Within r2SCAN+rVV10, the band of the scissor of CH2 bonded to C and N (mixed with the antisymmetric deformation of CH3 bonded to C; 2 modes per cell) at the reacting site after the step O-H* + O-Hf(NEtMe)3* → (O)2Hf(NEtMe)2* + HNEtMe (earlier: Hf(NEtMe)4 binds at O-H and loses NEtMe as HNEtMe) on SiO2 (amorphous, surface OH: 4.1 nm⁻²) (1.5 nm² cell) (remark: one small patch, and a learned potential made the glass; the product may have lower forms) is found to have a share of the named motion in the band of 55 %.